Simulation summary

Formula	Space group	Case	Method	Remark	Result
high quartz (SiO2)	-	uniaxial ε_[0001] = +1%, ε_⊥ = 0	WC	-	energy relative to the unstrained cell 0.843 meV/atom; uniaxial stress, positive in tension 1.965 GPa
Al2SeS	#187	+1.6% (0001) biaxial strain	r2SCAN+D4	-	energy relative to the unstrained cell 4.822 meV/atom; mean in-plane stress, positive in tension 2.050 GPa
In3GaAs4	#215	uniaxial ε_[111] = +1.6%, ε_⊥ = 0	vdW-DF-cx	-	energy relative to the unstrained cell 2.174 meV/atom; uniaxial stress, positive in tension 1.575 GPa
Ga2NP	#8	uniaxial ε_[001] = +1.5%, ε_⊥ = 0	DFT (PBEsol)	-	energy relative to the unstrained cell 1.849 meV/atom; uniaxial stress, positive in tension 3.017 GPa
Al2PAs	#160	+1% biaxial strain parallel to (0001), zero out-of-plane strain	PET-OMat-S (machine-learned potential)	-	energy relative to the unstrained cell 2.516 meV/atom; mean in-plane stress, positive in tension 1.770 GPa
MgSO	#160	+0.8% (0001) biaxial strain	optB86b-vdW	-	energy relative to the unstrained cell 0.735 meV/atom; mean in-plane stress, positive in tension 1.208 GPa
LiMg6GaO8	#123	uniaxial ε_[110] = +2%, ε_⊥ = 0	DFT (PBE)	-	energy relative to the unstrained cell 3.207 meV/atom; uniaxial stress, positive in tension 5.704 GPa
Ni2MnGa	#225	uniaxial ε_[111] = +1.5%, ε_⊥ = 0	SevenNet-0 (machine-learned potential)	-	energy relative to the unstrained cell 1.878 meV/atom; uniaxial stress, positive in tension 3.188 GPa
Sn2GeSi	#25	under uniaxial strain of -0.5% in the [001] direction	GFN1-xTB (tight binding)	-	energy relative to the unstrained cell 0.072 meV/atom; uniaxial stress, positive in tension -0.206 GPa
Sn4CuAu3	P-3m1	+2% biaxial strain in the (0001) plane	PBE+D3	doubtful: it includes the strain energy of another functional's geometry	energy relative to the unstrained cell 19.09 meV/atom
Li2BeSiO4	#7	under uniaxial strain of +1.5% in the [010] direction	CHGNet 0.3.0+D3(BJ) (machine-learned potential)	-	energy relative to the unstrained cell 0.725 meV/atom; uniaxial stress, positive in tension 1.810 GPa
InGa3TeSe3	P3m1	+1% biaxial strain in the (0001) plane	MACE-MPA-0+D3(BJ) (machine-learned potential)	-	energy relative to the unstrained cell 1.392 meV/atom; mean in-plane stress, positive in tension 0.808 GPa
Ni8GeSi7	#6	-1% (100) biaxial strain	GFN1-xTB (tight binding)	doubtful: it relaxed to a cell whose proportions differ from the given one's by over 8%	energy relative to the unstrained cell 0.913 meV/atom; mean in-plane stress, positive in tension -1.037 GPa
Cr2ZrCN2	#107	-3.6% biaxial strain parallel to (001), zero out-of-plane strain	PET-OMat-S (machine-learned potential)	-	energy relative to the unstrained cell 44.29 meV/atom; mean in-plane stress, positive in tension -21.07 GPa
KLaSn2O6	I-42m	-0.75% biaxial strain in the (001) plane	MACE-MPA-0 (machine-learned potential)	-	energy relative to the unstrained cell 1.185 meV/atom; mean in-plane stress, positive in tension -1.881 GPa
monoclinic Li2CO3	-	+2.4% (001) biaxial strain	DFT (PBEsol)	-	energy relative to the unstrained cell 3.774 meV/atom; mean in-plane stress, positive in tension 2.808 GPa